Computed values

rhombohedral AlZnPdBa (R3m)
functional: rMS-RPBEl
formation energy: -0.49 eV/atom

trigonal BAl3N3Sb (P3m1)
functional: rVV10
formation energy: -0.66 eV/atom

hexagonal AlCd3B8 (P6/mmm)
functional: DFT-LDA
formation energy: 0.37 eV/atom

wurtzite BP (P63mc)
functional: WC
formation energy: -0.45 eV/atom
measured: BP (cubic, F-43m): formation enthalpy = -29 kcal/mol (295 K, from violet phosphorus)